Calculated properties

Hg2SnPbAs4 (I-42m) | SevenNet-0 (machine-learned potential) | shear modulus (Hill average): 9.10 GPa | Young's modulus (Hill average): 25.45 GPa | elastic constant C11: 50.51 GPa | elastic constant C12: 37.18 GPa | elastic constant C13: 37.20 GPa | elastic constant C33: 49.08 GPa
Na2LiAgAu2C6 (C2) | DFT-PBEsol | shear modulus (Hill average): 17.31 GPa | Young's modulus (Hill average): 44.78 GPa | highest zone-centre vibration of the computed cell: 1985 cm⁻¹ | energy of mixing from Na2LiAg3C6 and Na2LiAu3C6 in the R32 structure: -1.335 meV/atom | Poisson's ratio (Hill average): 0.293 | longitudinal speed of sound in a polycrystal: 3.633 km/s
TaWMoRh (P4mm) | PET-OMat-S (machine-learned potential) | shear modulus (Hill average): 67.19 GPa | Young's modulus (Hill average): 184.4 GPa | elastic constant C11: 313.5 GPa | elastic constant C12: 221.3 GPa | elastic constant C13: 204.0 GPa | elastic constant C33: 283.8 GPa
ordered Cd0.4Hg0.6Te (R3m) | DFT-PBEsol | shear modulus (Hill average): 14.02 GPa | Young's modulus (Hill average): 37.83 GPa | elastic constant C11: 64.94 GPa | elastic constant C12: 32.56 GPa | elastic constant C13: 28.06 GPa | elastic constant C33: 68.15 GPa
MnNb (Pm-3m) | PET-OMAD-S (machine-learned potential) | shear modulus (Hill average): 73.06 GPa | Young's modulus (Hill average): 197.0 GPa | elastic constant C11: 378.1 GPa | elastic constant C12: 135.4 GPa | elastic constant C44: 51.35 GPa | Poisson's ratio (Hill average): 0.348
W2Rh (Fd-3m) | SevenNet-l3i5 (machine-learned potential) | shear modulus (Hill average): 103.4 GPa | Young's modulus (Hill average): 281.3 GPa | elastic constant C11: 421.7 GPa | elastic constant C12: 290.7 GPa | elastic constant C44: 140.5 GPa | Poisson's ratio (Hill average): 0.360
Sc2S2Te (Immm) | MACE-MPA-0 (machine-learned potential) | shear modulus (Hill average): 30.25 GPa | Young's modulus (Hill average): 73.44 GPa | Poisson's ratio (Hill average): 0.214 | longitudinal speed of sound in a polycrystal: 4.751 km/s | transverse speed of sound in a polycrystal: 2.866 km/s | elastic Debye temperature: 321.0 K
ordered MnS0.25Se0.25Te0.5 (R3m) | PET-OMat-S (machine-learned potential) | shear modulus (Hill average): 10.92 GPa | Young's modulus (Hill average): 29.72 GPa | elastic constant C11: 50.75 GPa | elastic constant C12: 25.19 GPa | elastic constant C13: 25.84 GPa | elastic constant C33: 65.98 GPa
CaAgZn2Al (Imm2) | MACE-MPA-0 (machine-learned potential) | shear modulus (Hill average): 18.25 GPa | Young's modulus (Hill average): 49.12 GPa | Poisson's ratio (Hill average): 0.346 | longitudinal speed of sound in a polycrystal: 3.923 km/s | transverse speed of sound in a polycrystal: 1.904 km/s | elastic Debye temperature: 234.0 K
CuIn3Sb2S2 (P-4m2) | SevenNet-l3i5 (machine-learned potential) | shear modulus (Hill average): 14.67 GPa | Young's modulus (Hill average): 40.08 GPa | elastic constant C11: 74.73 GPa | elastic constant C12: 37.34 GPa | elastic constant C13: 43.34 GPa | elastic constant C33: 54.93 GPa
Cd3SnSeTe3 (P4/mmm) | PET-OMAD-S (machine-learned potential) | shear modulus (Hill average): 23.28 GPa | Young's modulus (Hill average): 60.75 GPa | elastic constant C11: 79.82 GPa | elastic constant C12: 46.39 GPa | elastic constant C13: 27.62 GPa | elastic constant C33: 104.3 GPa
ordered Sn0.5Si0.5O2 (Cmmm) | DFT (LDA) | shear modulus (Hill average): 134.5 GPa | Young's modulus (Hill average): 343.9 GPa | Poisson's ratio (Hill average): 0.278 | longitudinal speed of sound in a polycrystal: 8.555 km/s | transverse speed of sound in a polycrystal: 4.741 km/s